Calculated properties

- bare In0.5Ga0.5As(110) surface, Hf atom (bonded to 4 Cl, and to As of the surface) of intact adsorbed HfCl4, adsorbate coverage of 0.69 per nm²: r2SCAN ΔSCF on r2SCAN+rVV10 geometries (remark: not checked against measurements; the alloy is an ordered stand-in; less sure for a transition metal in a compound) initial-state contribution to the hafnium 4f7/2 chemical shift from hafnium with 4 bonded chlorine neighbours in HfCl4 vapour -0.14 eV